Relaxed structures from a DFT study of Sc at the Σ17 (530)[001] symmetric tilt grain boundary in bcc Mo

They can include metastable forms and reference structures, such as a clean host or a free molecule. Learned potentials proposed many of the starting structures, and made any amorphous part.

A bicrystal and its third vector (Mo143Sc), relaxed in r2SCAN:
144
Lattice="9.4523 0 -0.0043 4.7262 9.186 -0.0117 -0.0119 -0.0275 26.4081" pbc="T T T"
Mo 3.281 4.901 0.521
Mo 6.431 4.902 0.522
Mo 9.582 4.905 0.518
Mo 4.803 7.104 0.648
Mo 7.954 7.105 0.643
Mo 11.105 7.107 0.642
Mo 2.117 0.156 1.607
Mo 5.268 0.155 1.608
Mo 8.419 0.154 1.607
Mo 6.798 2.294 1.948
Mo 9.948 2.294 1.946
Mo 3.647 2.294 1.95
Mo 5.046 4.447 2.582
Mo 8.197 4.448 2.578
Mo 11.348 4.447 2.575
Mo 3.481 6.641 3.037
Mo 6.632 6.644 3.04
Mo 9.784 6.643 3.036
Mo 5.148 8.761 3.647
Mo 8.299 8.763 3.644
Mo 11.45 8.763 3.643
Mo 1.992 1.777 4.176
Mo 5.141 1.778 4.176
Mo 8.292 1.779 4.174
Mo 3.543 3.924 4.7
Mo 6.693 3.922 4.698
Mo 9.845 3.924 4.694
Mo 5.114 6.086 5.24
Mo 8.265 6.084 5.237
Mo 11.416 6.087 5.235
Mo 6.699 8.237 5.792
Mo 9.847 8.238 5.787
Mo 13 8.238 5.78
Mo 3.548 1.219 6.321
Mo 6.698 1.216 6.321
Mo 9.85 1.214 6.309
Mo 1.968 3.378 6.866
Mo 5.119 3.378 6.868
Mo 8.268 3.376 6.867
Mo 3.546 5.541 7.4
Mo 6.699 5.539 7.397
Mo 9.844 5.54 7.388
Mo 8.277 7.697 7.946
Mo 5.126 7.696 7.957
Mo 11.423 7.693 7.956
Mo 1.972 0.676 8.489
Mo 5.122 0.677 8.487
Mo 8.27 0.667 8.488
Mo 3.528 2.819 9.02
Mo 6.68 2.821 9.016
Mo 9.831 2.811 8.983
Mo 5.104 5.017 9.546
Mo 8.249 5.022 9.546
Mo 11.409 5.016 9.536
Mo 6.739 7.144 10.134
Mo 13.054 7.138 10.143
Mo 9.928 7.152 10.115
Mo 3.616 0.13 10.625
Mo 6.758 0.145 10.619
Mo 0.453 0.157 10.609
Mo 1.859 2.305 11.233
Mo 5.009 2.315 11.23
Mo 8.156 2.273 11.225
Mo 9.744 4.348 11.552
Mo 3.409 4.449 11.603
Mo 6.545 4.443 11.614
Mo 5.376 6.692 12.474
Mo 11.705 6.667 12.514
Sc 8.588 6.568 12.657
Mo 6.904 8.942 12.683
Mo 10.101 8.931 12.699
Mo 13.239 8.861 12.675
Mo 4.609 4.262 13.731
Mo 10.882 4.273 13.712
Mo 6.223 2.026 13.83
Mo 9.398 2.02 13.832
Mo 3.089 2.059 13.805
Mo 7.715 4.11 13.751
Mo 5.739 8.964 14.826
Mo 8.879 8.979 14.826
Mo 12.049 8.973 14.822
Mo 4.199 6.834 15.154
Mo 7.316 6.848 15.244
Mo 10.524 6.854 15.193
Mo 2.807 4.677 15.797
Mo 5.958 4.671 15.82
Mo 9.107 4.699 15.78
Mo 10.674 2.495 16.245
Mo 4.375 2.492 16.252
Mo 7.526 2.477 16.278
Mo 2.701 0.383 16.876
Mo 5.856 0.377 16.87
Mo 9.007 0.367 16.868
Mo 5.867 7.35 17.397
Mo 9.01 7.358 17.4
Mo 12.165 7.351 17.388
Mo 4.309 5.206 17.923
Mo 7.467 5.199 17.934
Mo 10.609 5.206 17.914
Mo 2.741 3.049 18.46
Mo 5.893 3.043 18.467
Mo 9.044 3.046 18.452
Mo 1.158 0.893 19.011
Mo 4.309 0.894 19.011
Mo 7.46 0.889 19.014
Mo 4.303 7.913 19.544
Mo 7.457 7.914 19.541
Mo 10.607 7.914 19.535
Mo 5.888 5.755 20.094
Mo 9.04 5.754 20.09
Mo 12.189 5.753 20.088
Mo 4.309 3.589 20.62
Mo 7.461 3.586 20.623
Mo 10.612 3.588 20.617
Mo 2.726 1.437 21.173
Mo 5.877 1.435 21.175
Mo 9.027 1.437 21.173
Mo 5.881 8.46 21.713
Mo 9.033 8.461 21.707
Mo 12.184 8.459 21.706
Mo 4.331 6.314 22.237
Mo 7.48 6.314 22.234
Mo 10.632 6.314 22.229
Mo 2.762 4.113 22.764
Mo 5.914 4.112 22.765
Mo 9.064 4.113 22.762
Mo 1.097 1.994 23.371
Mo 4.248 1.994 23.371
Mo 7.399 1.993 23.37
Mo 7.386 8.984 23.83
Mo 10.537 8.982 23.828
Mo 13.688 8.984 23.826
Mo 5.987 6.833 24.463
Mo 9.137 6.831 24.458
Mo 12.289 6.832 24.456
Mo 4.458 4.692 24.805
Mo 7.608 4.691 24.804
Mo 10.759 4.692 24.8
Mo 2.418 2.456 25.766
Mo 5.568 2.456 25.766
Mo 8.721 2.455 25.765
Mo 0.896 0.254 25.888
Mo 4.047 0.254 25.889
Mo 7.196 0.257 25.888
